Calculated properties

A Zn atom (bonded to 5 O; to 4 O without the defect; 2.57 Å from the defect) at interstitial H (charge -1; as a hydroxyl; nearest metals Ga at 2.5 Å, Ga at 2.6 Å, Zn at 2.6 Å, In at 2.7 Å and Ga at 2.8 Å) in amorphous phase of InGaZnO4 (270 K/ps quench) was studied in HSE06 on r2SCAN geometries (remark: such values missed their lab check; a learned potential made the glass; it may ionize in a larger cell; metals trap two of the electrons, and in HSE06 such forms are almost never as stable as charge +1; includes a lasting rearrangement of the glass), where its ⁶⁷Zn quadrupole coupling C_Q (eQV_zz/h) equals -30.1 MHz.
Within rev-vdW-DF2, the reaction Ru(acac)(CO)* → Ru(CO)* + acac* on Al-terminated RuAl(100) (acac: acetylacetonate) (remark: this method puts whole depositions too far uphill) is found to have a reaction energy for separately adsorbed reactants and products of 0.42 eV.